Computed values

Formula	Space group	System	Theory	Remark	Result
MgSnN2 (magnesium tin nitride)	Pna21	-	r2SCAN+rVV10	-	largest principal value of the r2SCAN BTE lattice thermal conductivity tensor at room temperature 49.32 W m⁻¹ K⁻¹; κL enhancement of the isotopically pure crystal over natural abundance at room temperature in r2SCAN with van der Waals interactions 11.0 %
zinc gallium tin nitride (ZnGa2SnN4)	I-42m	temperature: 300	r²SCAN	-	largest principal value of the r2SCAN BTE lattice thermal conductivity tensor at room temperature 76.56 W m⁻¹ K⁻¹; lattice contribution to the thermal conductivity at room temperature (directional average, single isotope per element, r2SCAN + BTE) 87.65 W m⁻¹ K⁻¹; r2SCAN BTE 4ph share of heat-carrying phonon scattering at room temperature 4.5 %; r2SCAN BTE mean free path Λ50 at 50% thermal conductivity accumulation at room temperature 267.9 nm; aa component of the lattice thermal conductivity tensor at room temperature (BTE with r2SCAN force constants) 76.56 W m⁻¹ K⁻¹; κ_lat,b (300 K, BTE, r2SCAN) 76.56 W m⁻¹ K⁻¹
Al6TeO12	P-31c	temperature: 300	r²SCAN	-	largest principal value of the r2SCAN BTE lattice thermal conductivity tensor at room temperature 19.39 W m⁻¹ K⁻¹; lattice contribution to the thermal conductivity at room temperature (directional average, single isotope per element, r2SCAN + BTE) 19.40 W m⁻¹ K⁻¹; r2SCAN BTE 4ph share of heat-carrying phonon scattering at room temperature 1.8 %; r2SCAN BTE mean free path Λ50 at 50% thermal conductivity accumulation at room temperature 74.9 nm; aa component of the lattice thermal conductivity tensor at room temperature (BTE with r2SCAN force constants) 19.07 W m⁻¹ K⁻¹; κ_lat,b (300 K, BTE, r2SCAN) 19.07 W m⁻¹ K⁻¹
Mg3K6As4S13	R3c	temperature: 300	r²SCAN	-	largest principal value of the r2SCAN BTE lattice thermal conductivity tensor at room temperature 0.49 W m⁻¹ K⁻¹; lattice contribution to the thermal conductivity at room temperature (directional average, single isotope per element, r2SCAN + BTE) 0.45 W m⁻¹ K⁻¹; r2SCAN BTE 4ph share of heat-carrying phonon scattering at room temperature 16.9 %; r2SCAN BTE mean free path Λ50 at 50% thermal conductivity accumulation at room temperature 20.4 nm; aa component of the lattice thermal conductivity tensor at room temperature (BTE with r2SCAN force constants) 0.43 W m⁻¹ K⁻¹; κ_lat,b (300 K, BTE, r2SCAN) 0.43 W m⁻¹ K⁻¹
LiAlW2Si3N8	P63/mmc	-	r²SCAN	-	largest principal value of the r2SCAN BTE lattice thermal conductivity tensor at room temperature 97.76 W m⁻¹ K⁻¹
zinc rhodate spinel	-	temperature: 300	r²SCAN	-	largest principal value of the r2SCAN BTE lattice thermal conductivity tensor at room temperature 52.51 W m⁻¹ K⁻¹; lattice contribution to the thermal conductivity at room temperature (directional average, single isotope per element, r2SCAN + BTE) 54.71 W m⁻¹ K⁻¹; r2SCAN BTE 4ph share of heat-carrying phonon scattering at room temperature 6.0 %; r2SCAN BTE mean free path Λ50 at 50% thermal conductivity accumulation at room temperature 181.6 nm; aa component of the lattice thermal conductivity tensor at room temperature (BTE with r2SCAN force constants) 52.51 W m⁻¹ K⁻¹; κ_lat,b (300 K, BTE, r2SCAN) 52.51 W m⁻¹ K⁻¹
magnesium niobium tungsten oxide (Mg4Nb2WO12)	R-3	temperature: 300	r²SCAN	-	largest principal value of the r2SCAN BTE lattice thermal conductivity tensor at room temperature 5.71 W m⁻¹ K⁻¹; lattice contribution to the thermal conductivity at room temperature (directional average, single isotope per element, r2SCAN + BTE) 5.65 W m⁻¹ K⁻¹; r2SCAN BTE 4ph share of heat-carrying phonon scattering at room temperature 4.4 %; r2SCAN BTE mean free path Λ50 at 50% thermal conductivity accumulation at room temperature 41.7 nm; aa component of the lattice thermal conductivity tensor at room temperature (BTE with r2SCAN force constants) 5.58 W m⁻¹ K⁻¹; κ_lat,b (300 K, BTE, r2SCAN) 5.58 W m⁻¹ K⁻¹
Ba7HfB6O18	R-3	temperature: 300	r²SCAN	-	largest principal value of the r2SCAN BTE lattice thermal conductivity tensor at room temperature 1.23 W m⁻¹ K⁻¹; lattice contribution to the thermal conductivity at room temperature (directional average, single isotope per element, r2SCAN + BTE) 1.12 W m⁻¹ K⁻¹; r2SCAN BTE 4ph share of heat-carrying phonon scattering at room temperature 13.5 %; r2SCAN BTE mean free path Λ50 at 50% thermal conductivity accumulation at room temperature 15.7 nm; aa component of the lattice thermal conductivity tensor at room temperature (BTE with r2SCAN force constants) 1.05 W m⁻¹ K⁻¹; κ_lat,b (300 K, BTE, r2SCAN) 1.05 W m⁻¹ K⁻¹
ThBiLa3O4Te	P4/nmm	temperature: 300	r²SCAN	-	largest principal value of the r2SCAN BTE lattice thermal conductivity tensor at room temperature 7.72 W m⁻¹ K⁻¹; lattice contribution to the thermal conductivity at room temperature (directional average, single isotope per element, r2SCAN + BTE) 5.85 W m⁻¹ K⁻¹; r2SCAN BTE 4ph share of heat-carrying phonon scattering at room temperature 8.6 %; r2SCAN BTE mean free path Λ50 at 50% thermal conductivity accumulation at room temperature 21.1 nm; aa component of the lattice thermal conductivity tensor at room temperature (BTE with r2SCAN force constants) 7.72 W m⁻¹ K⁻¹; κ_lat,b (300 K, BTE, r2SCAN) 7.72 W m⁻¹ K⁻¹
Be2Ge3O8	P21/c	temperature: 300	r²SCAN	-	largest principal value of the r2SCAN BTE lattice thermal conductivity tensor at room temperature 15.52 W m⁻¹ K⁻¹; lattice contribution to the thermal conductivity at room temperature (directional average, single isotope per element, r2SCAN + BTE) 13.32 W m⁻¹ K⁻¹; r2SCAN BTE 4ph share of heat-carrying phonon scattering at room temperature 3.0 %; r2SCAN BTE mean free path Λ50 at 50% thermal conductivity accumulation at room temperature 68.0 nm; aa component of the lattice thermal conductivity tensor at room temperature (BTE with r2SCAN force constants) 12.02 W m⁻¹ K⁻¹; κ_lat,b (300 K, BTE, r2SCAN) 15.52 W m⁻¹ K⁻¹
copper gold tantalum telluride (CuAu2TaTe4)	P-42m	temperature: 300	r²SCAN	-	largest principal value of the r2SCAN BTE lattice thermal conductivity tensor at room temperature 2.34 W m⁻¹ K⁻¹; lattice contribution to the thermal conductivity at room temperature (directional average, single isotope per element, r2SCAN + BTE) 2.23 W m⁻¹ K⁻¹; r2SCAN BTE 4ph share of heat-carrying phonon scattering at room temperature 13.1 %; r2SCAN BTE mean free path Λ50 at 50% thermal conductivity accumulation at room temperature 135.6 nm; aa component of the lattice thermal conductivity tensor at room temperature (BTE with r2SCAN force constants) 2.16 W m⁻¹ K⁻¹; κ_lat,b (300 K, BTE, r2SCAN) 2.16 W m⁻¹ K⁻¹
GaSiCN	P3m1	temperature: 300	r²SCAN	-	largest principal value of the r2SCAN BTE lattice thermal conductivity tensor at room temperature 221.02 W m⁻¹ K⁻¹; lattice contribution to the thermal conductivity at room temperature (directional average, single isotope per element, r2SCAN + BTE) 223.35 W m⁻¹ K⁻¹; r2SCAN BTE 4ph share of heat-carrying phonon scattering at room temperature 2.3 %; r2SCAN BTE mean free path Λ50 at 50% thermal conductivity accumulation at room temperature 882.7 nm; aa component of the lattice thermal conductivity tensor at room temperature (BTE with r2SCAN force constants) 221.02 W m⁻¹ K⁻¹; κ_lat,b (300 K, BTE, r2SCAN) 221.02 W m⁻¹ K⁻¹
scandium aluminum oxide (Sc3Al5O12)	R3	temperature: 300	r²SCAN	-	largest principal value of the r2SCAN BTE lattice thermal conductivity tensor at room temperature 12.08 W m⁻¹ K⁻¹; lattice contribution to the thermal conductivity at room temperature (directional average, single isotope per element, r2SCAN + BTE) 11.64 W m⁻¹ K⁻¹; r2SCAN BTE 4ph share of heat-carrying phonon scattering at room temperature 2.2 %; r2SCAN BTE mean free path Λ50 at 50% thermal conductivity accumulation at room temperature 67.8 nm; aa component of the lattice thermal conductivity tensor at room temperature (BTE with r2SCAN force constants) 11.42 W m⁻¹ K⁻¹; κ_lat,b (300 K, BTE, r2SCAN) 11.42 W m⁻¹ K⁻¹
ordered Mg0.125Cd0.875Te2	P-1	temperature: 300	r2SCAN+rVV10	-	largest principal value of the r2SCAN BTE lattice thermal conductivity tensor at room temperature 0.77 W m⁻¹ K⁻¹; lattice contribution to the thermal conductivity at room temperature (directional average, single isotope per element, r2SCAN + BTE) 0.76 W m⁻¹ K⁻¹; r2SCAN BTE 4ph share of heat-carrying phonon scattering at room temperature 9.7 %; r2SCAN BTE mean free path Λ50 at 50% thermal conductivity accumulation at room temperature 26.7 nm; aa component of the lattice thermal conductivity tensor at room temperature (BTE with r2SCAN force constants) 0.77 W m⁻¹ K⁻¹; κ_lat,b (300 K, BTE, r2SCAN) 0.76 W m⁻¹ K⁻¹
Ga2GeO5	P-1	temperature: 300	r²SCAN	-	largest principal value of the r2SCAN BTE lattice thermal conductivity tensor at room temperature 11.52 W m⁻¹ K⁻¹; lattice contribution to the thermal conductivity at room temperature (directional average, single isotope per element, r2SCAN + BTE) 9.79 W m⁻¹ K⁻¹; r2SCAN BTE 4ph share of heat-carrying phonon scattering at room temperature 3.5 %; r2SCAN BTE mean free path Λ50 at 50% thermal conductivity accumulation at room temperature 96.1 nm; aa component of the lattice thermal conductivity tensor at room temperature (BTE with r2SCAN force constants) 10.36 W m⁻¹ K⁻¹; κ_lat,b (300 K, BTE, r2SCAN) 8.58 W m⁻¹ K⁻¹
AlMo(BO3)2	R-3	temperature: 300	r²SCAN	without scattering by spins	largest principal value of the r2SCAN BTE lattice thermal conductivity tensor at room temperature 34.17 W m⁻¹ K⁻¹; lattice contribution to the thermal conductivity at room temperature (directional average, single isotope per element, r2SCAN + BTE) 33.24 W m⁻¹ K⁻¹; aa component of the lattice thermal conductivity tensor at room temperature (BTE with r2SCAN force constants) 34.17 W m⁻¹ K⁻¹; κ_lat,b (300 K, BTE, r2SCAN) 34.17 W m⁻¹ K⁻¹; r2SCAN BTE lattice thermal conductivity along c at room temperature 25.86 W m⁻¹ K⁻¹